Calculations on Al4TeSe3At4 [P1] with r²SCAN+D4 (remark: doubtful: it includes the strain energy of another functional's geometry) yield a mixing energy relative to AlSeAt and AlTeAt in the C2/m structure of 5.639 meV atom⁻¹.